Calculated properties

formula  space group  theory  remark  result  experiment
Th₅C₃H₄  Immm  r2SCAN meta-GGA  -  bulk modulus 114 GPa  -
GaLiK₂F₆  Fm3̄m  HSE06 hybrid DFT  -  enthalpy of formation -2.98 eV atom⁻¹  -
Zn₄KP₃  R3̄m  HSEsol  -  net magnetization 0.00 μB per atom  -
FrCaI3  Pnma  HISS  -  HISS-predicted energy gap 5.29 eV; theoretical HISS minimum direct gap minus fundamental gap 0.01 eV  -
Cr₂KH₅  Imm2  r2SCAN meta-GGA  -  density ρ 2.63 g/cm³; cohesive energy of the solid 2.26 eV atom⁻¹; electronic DOS g(EF) 0.277 per eV per atom  -
WReF8  Cmmm  r2SCAN+U  -  density ρ 6.86 g/cm³; E_compound − E_competing phases 163 meV per atom  -
Cr₄K₃S₈  R3m  r2SCAN meta-GGA  the magnetic order is undecided  site magnetic moment (max.) 2.77 Bohr magnetons; μ_0M_s 0.40 T; Fermi-level spin polarization magnitude 99 %; energy gain of the FM state over the most stable alternative spin configuration 2 meV per magnetic atom  -
γ-magnesium hydride  -  r2SCANh  -  theoretical Eg^dir 5.05 eV; density ρ 1.48 g/cm³; E_compound − E_competing phases -272 meV per atom  MgH2 (tetragonal, P42/mnm): density 1.45 g/cm³ (298 K)